Simulation summary

Compound  Symmetry  Theory  Net moment [μB/atom]
hexagonal CsCaAs  P6_3/mmc, hexagonal  r²SCAN+rVV10  0.00
orthorhombic ScNiB4  Cmmm, orthorhombic  r2SCAN  0.00
MgWO4·H2O  C2/c  r2SCAN  0.00
cubic Sc2OsZn  Fm-3m, cubic  r²SCAN+rVV10  0.00